When Al at N's lattice site in an m-HfO2(010) stack between TiN(001) electrodes (2.4 Å from the electrode surface plane at interface 1, coordinated by 5 Ti, 9.4×10¹³ cm⁻²) is calculated with r²SCAN (remark: one site in one model; the defect moves or rebonds away from this site; not checked against measurements), the formation energy at the electrode's Fermi level (against fcc Al and N2 molecules) is 3.08 eV. We ran r²SCAN on O interstitial in a TiN(001)/amorphous Ta2O5/TiN(001) stack with 5.2 additional O per nm² (embedded 2.3 Å in the electrode at interface 1, 8.6×10¹³ cm⁻²) (remark: one site in one model; the defect moves or rebonds away from this site; includes a wider rearrangement of the stack; not checked against measurements) and found that its E_f(EF,electrode) relative to molecular O2 is 0.17 eV. When a W vacancy in a stack of monoclinic HfO2(010) between W(110) electrodes (topmost electrode plane facing the oxide at interface 1, 2 O + 8 W ligands, Ns = 9.4×10¹³ cm⁻²) is calculated with HSE06 (remark: one site in one model; a hybrid's energy for a metal is a doubtful reference; not checked against measurements), the formation energy at the electrode's Fermi level (against bcc W) is 0.76 eV. When Ti substituting for Hf in an orthorhombic Hf0.5Zr0.5O2 capacitor with TiN(111) electrodes and 5.6 additional O atoms per nm² (7-fold O-coordinated site in o-Hf0.5Zr0.5O2, 3.0 Å from the outer electrode plane at interface 1, 6.3×10¹³ cm⁻²) is calculated with LAK (remark: one site in one model; not checked against measurements), the formation energy at the electrode's Fermi level (against hcp Ti and hcp Hf) is -0.08 eV. We ran HSE06 on an N vacancy in a stack of amorphous HfO2 sandwiched between TaN(001) electrodes (topmost electrode plane facing the oxide at interface 1, 1 Hf + 5 Ta ligands, Ns = 8.0×10¹³ cm⁻²) (remark: one site in one model; not checked against measurements) and found that its E_f(EF,electrode) relative to molecular N2 is 1.97 eV. When La in place of Hf in the a-HfO2 stack between Ti3AlC(001) electrodes (in amorphous HfO2, 9.3 Å from the outermost electrode layer at interface 1, site with 7 O nearest neighbours, areal density 7.2×10¹³ cm⁻²) is calculated with LAK (remark: one site in one model; includes a wider rearrangement of the stack; far spins add noise; not checked against measurements), the formation energy at the electrode Fermi level, referenced to dhcp La and hcp Hf is 1.11 eV. When substitutional aluminum on the hafnium site in a monoclinic HfO2(010) capacitor with two Mo(110) electrodes and 5.6 extra oxygen atoms per square nanometer (8.0 angstrom from the electrode's outer atomic plane at interface no. 1, inside monoclinic HfO2, bonding partners 7 O, 9.4×10¹³ per square centimetre) is calculated with LAK (remark: one site in one model; not checked against measurements), the E_f(EF = electrode Fermi level) vs. fcc Al and hcp Hf is 2.28 eV. We ran LAK on O interstitial in a TiN(001)/amorphous ZrO2/TiN(001) stack with 5.2 additional O per nm² (interface #2, 1.7 Å from the electrode's outermost atomic layer, 8.6×10¹³/cm²) (remark: one site in one model; includes a wider rearrangement of the stack; not checked against measurements) and found that its E_f(EF,electrode) relative to molecular O2 is -1.75 eV. When F in place of O in the a-Al2O3 stack between TaN(001) electrodes (interface 1, 2.0 Å from the electrode's outermost plane, site bonded to 2 Al and 1 Ta, 8.0×10¹³ /cm²) is calculated with LAK (remark: one site in one model; not checked against measurements), the E^f at EF of the metal electrode, vs. F2 and O2 molecules is 0.75 eV. When Cl on O's site in a stack of amorphous Al2O3 between Mo(110) electrodes (1.8 Å from the electrode's outer plane at interface 1, at a site bonded to 1 Al + 3 Mo, 8.9×10¹³ per cm²) is calculated with LAK (remark: one site in one model; includes another atom's leaving its site; includes a wider rearrangement of the stack; not checked against measurements), the E^f at EF of the metal electrode, vs. Cl2 and O2 molecules is 3.62 eV. We ran HSE06 on oxygen vacancy in TiN(001)/a-Al2O3/TiN(001) stack (+5.2 O/nm²) (interface 2, 2.1 Å from the electrode's outermost plane, site bonded to 1 Al and 1 Ti, 8.6×10¹³ /cm²) (remark: one site in one model; not checked against measurements) and found that its E_f(EF,electrode) relative to molecular O2 is 4.87 eV, its E_scav(O), this site → interstitial in the electrode interior (negative = exothermic) is 6.61 eV and its energy cost of moving oxygen from this site into an existing nitrogen vacancy in the electrode (negative when favourable) is 0.41 eV. We ran LAK on O_i in the Ru(0001)/a-SiO2/Ru(0001) stack with 1.1 excess O per nm² (interface #1, 1.2 Å from the electrode's outermost atomic layer, 10.5×10¹³/cm²) (remark: one site in one model; only metastable here; only one void was searched; not checked against measurements) and found that its E_f(EF,electrode) relative to molecular O2 is -2.85 eV.